Computed values

Calculations on Ce3InO (Pm-3m) with DFT-PBEsol yield a volume of 22.3 Å³/atom.
Calculations on Zn2NCl (P3m1) (+2% biaxial strain in the (0001) plane) with PBE+D3(BJ) (remark: without LO-TO splitting) yield a highest zone-center phonon frequency of 588 cm-1.
Calculations on BiSb₃Se₄Te₂ (Pm) (under biaxial strain of -3% in the (001) plane) with PBE+D3 (remark: doubtful) yield a mean electron effective mass of 0.13 m_e.
With DFT-PBEsol, we obtain for MoO₁₂W₃ (Pmm2) a formation energy of -2.16 eV/atom.
Calculations on YGa2AlAs4 (Pm) with DFT (LDA) yield a mean electron effective mass of 0.08 m_e.
Calculations on Sb3InS3Se3 (R3m) with PET-OMAD-S+D3(BJ) (machine-learned potential) yield a formation energy of -0.37 eV/atom.
Calculations on Pt₂Se₆Sn (P-3m1) (+1% axial strain in the [0001] direction) with rev-vdW-DF2 yield a density of states within about 0.2 eV of the Fermi level of 0.164 states/eV per atom.
With DFT (LDA), we obtain for Cd5HgSe6 (P-3m1) a volume of 22.0 Å³/atom.
Calculations on Sc3LaO6 (R3) (on the lattice of Sc3InO6) with GW (G0W0@PBEsol) yield a theoretical smallest direct gap of 6.541 eV.
Calculations on Hf₃O₈Zr (Pmm2) (external pressure of 6 GPa) with MACE-MPA-0+D3(BJ) (machine-learned potential) yield a lowest optical phonon at the zone centre (negative if imaginary) of 87.82 cm⁻¹.
Calculations on GeMgO₃ (Cm) with SevenNet-0 (machine-learned potential) yield a bulk modulus of 93 GPa. Measurements on GeMgO3 (ilmenite, R-3) find a bulk modulus of 187 GPa (powder, isothermal, K' assumed 4, cubic anvil press XRD).
With LAK, we obtain for STe₄Zn₅ (R3m) a hole mass (harmonic mean over directions) of 0.278 m_e.
With DFT-PBEsol, we obtain for Fe2Co2PtNi (P4/mmm) a net magnetic moment of 1.70 μB/atom.
Calculations on CrN₂Ta (P4/mmm) (FM state) with DFT (LDA) yield a volume of 9.5 Å³/atom.
Calculations on BrClNa₂ (R-3m) with PBEsol+D3(BJ) yield a volume of 22.6 Å³/atom.
With PET-OMAD-S (machine-learned potential), we obtain for HfN₄NbZr₂ (Cmmm) a bulk modulus of 259 GPa.